With DD-r²SCANH, we obtain for monoclinic Sc4InAlN6 in P2/m a theoretical largest energy gap near the Fermi level of 2.033 eV and a theoretical E_gap (HOMO-LUMO) of 2.033 eV.
Calculations on the neutral point defect Se(Te) (site 1 of 2) in trigonal Fr3TeSe in P3 (30-atom cell) with DD-r²SCANH yield a theoretical largest energy gap near the Fermi level of 2.732 eV and a theoretical E_gap (HOMO-LUMO) of 2.732 eV.
With r2SCAN meta-GGA, we obtain for the point defect S(Se) (site 2 of 2) in monoclinic Mg2Cd2Se3Te in C2 (1 in 12) a theoretical largest energy gap near the Fermi level of 1.992 eV and a theoretical E_gap (HOMO-LUMO) of 1.992 eV.
Calculations on Ga6P2AsSb3 in P3m1 with r²SCAN50 yield a theoretical largest energy gap near the Fermi level of 2.229 eV and a theoretical E_gap (HOMO-LUMO) of 2.229 eV.
Calculations on the neutral point defect Ge(Si) (site 2 of 2) in orthorhombic Ti5Pt5Ge2Si3 in Imm2 (30-atom cell) with DFT (PBEsol) yield a theoretical largest energy gap near the Fermi level of 0.903 eV and a theoretical E_gap (HOMO-LUMO) of 0.903 eV.
Calculations on the point defect S(N) (site 1 of 3) in orthorhombic SrMg2CrN4 in Pmn2_1 (1 in 16) with GW (G0W0 from r²SCAN) (remark: doubtful) yield a theoretical largest energy gap near the Fermi level of 1.498 eV.
With HSE06 hybrid DFT, we obtain for a neutral S vacancy (site 2 of 3) in a sheet of Hf2PtS3Se3 (27-atom cell) a theoretical largest energy gap near the Fermi level of 0.707 eV and a theoretical E_gap (HOMO-LUMO) of 0.707 eV.
With r²SCANh, we obtain for Os substituting for Fe in HfCrFeAl in F-43m (1 in 8) (remark: doubtful) a theoretical largest energy gap near the Fermi level of 1.239 eV, a theoretical E_gap (HOMO-LUMO) of 1.239 eV, a total spin moment ms of the cell of 24 μB and a maximum site-projected spin moment of 3.727 μB.
With HSE06 hybrid DFT, we obtain for P substituting for N in Ca3GeN3 in R-3 (1 in 12) a theoretical largest energy gap near the Fermi level of 1.256 eV and a theoretical E_gap (HOMO-LUMO) of 1.256 eV.
With SCAN+rVV10, we obtain for orthorhombic KPO2F2 in Pnma a theoretical largest energy gap near the Fermi level of 5.898 eV and a theoretical E_gap (HOMO-LUMO) of 5.898 eV.
Calculations on triclinic Ba2MgAl2As4 in P-1 with PBEsol+D3(BJ) yield a theoretical largest energy gap near the Fermi level of 0.285 eV and a theoretical E_gap (HOMO-LUMO) of 0.285 eV.
With HSE06+D3(BJ), we obtain for hexagonal W2Se3Te in P-6m2 a theoretical largest energy gap near the Fermi level of 1.032 eV and a theoretical E_gap (HOMO-LUMO) of 1.032 eV.